Calculated properties

the sodium silver copper chloride Na₃Ag₃CuCl₈ in #12 was studied in r2SCAN, where its volume equals 22.7 Å³ per atom.
Ru-99 Mossbauer data on Y-Ru-Pd compound Y₅Ru₄Pd in #123 was studied in r2SCAN, where its mean isomer shift against Ru metal equals -0.19 mm/s.
Within r2SCAN, NaLi4Cl5 in C2/m is found to have a hole mass (along b) of 2.0 m_e, a hole mass (at 4° from the normal to the bc plane) of 2.2 m_e and a hole mass (at 4° from c) of 2.5 m_e.
Within r2SCAN, RbRa2IrO6 in P21/c is found to have a volume of 17.8 Å³ per atom.